r²SCAN shifted to the HSE06 gap run on Ag2ZnF8 (space group P4/mcc) finished: E_onset (direct absorption, α = 1/μm) = 3.46 eV, calculated absorption threshold measured from the band-gap energy = 0.41 eV, E_onset (direct absorption, α = 10/μm) = 3.87 eV, α_direct at λ = 589 nm = 0.00 per μm, limiting efficiency of a 0.5-micrometre-thick solar cell based on the direct absorption spectrum = 1.5 %
r²SCAN run on manganese scandium hafnium nitride (MnSc3Hf3N8) (space group R-3m) finished: ρλ along the worst axis = 29.6 ×10⁻¹⁶ Ω m²
HSE run on gadolinium yttrium oxide (Gd3Y13O24) (space group C2) finished: calculated direct gap E_g^dir = 5.54 eV
r²SCAN+rVV10 run on ZrC5H5Br3 (space group P-1) finished: second-order elastic constant C45 = 2.4 GPa, second-order elastic constant C46 = -0.7 GPa, second-order elastic constant C56 = -0.9 GPa
r²SCAN run on AgIr2F11 (space group I4/mcm) finished: in-plane electron effective mass m*_ab = 5.2 m0
r²SCAN+U run on Co1 K2 O8 Si3 (space group P1) finished: net magnetization = 0.17 T
r²SCAN run on intermetallic RhIr (space group C2/m), Ir-193 Mossbauer data finished: isomer shift (IS) at the Ir site relative to Ir metal = 0.39 mm/s
r²SCAN+rVV10 run on C3H7NO2S (space group P212121) finished: calculated direct gap E_g^dir = 5.13 eV
r²SCAN run on intermetallic Ti3TaCo4 (space group R-3m) finished: ε_2^inter(3 eV) = 27, ε_2^inter(5 eV) = 11
r²SCAN+U+rVV10 run on C4H14N2O10S2V (space group P-1) finished: n(C 2p) per atom summed over filled states = 2.8, carbon 2p band centre (filled states only, valence band top at zero) = -5.97 eV, n(O 2p) per atom summed over filled states = 4.9, oxygen 2p band centre (filled states only, valence band top at zero) = -4.14 eV, n(S 3p) per atom summed over filled states = 1.2, sulfur 3p band centre (filled states only, valence band top at zero) = -7.27 eV
r²SCAN run on nickel gold nitride (Ni3AuN) (space group Cmmm) finished: average Bader charge of Ni = 0.55 e, average Bader charge of Au = -0.48 e, average Bader charge of N = -1.18 e
r²SCAN run on magnesium aluminum oxide (MgAl6O10) (space group Cm) finished: incompressibility = 205 GPa